{"formula": "GaKSe2", "sg": "C2/c, #15", "xc": "r2SCAN+rVV10", "volume [Å³/atom]": 28}